HSE06 run on V_N carrying 2 extra H atoms near the Si₃N₄ interface with the polar faces of GaN, 1.5 Å deep in a-Si₃N₄ on Ga-face GaN (0001), interface 1 (remark: one site in one model; this method missed its lab check) finished: thermodynamic charge transition level ε(+1/-1) referenced to the GaN valence band maximum = 2.78 eV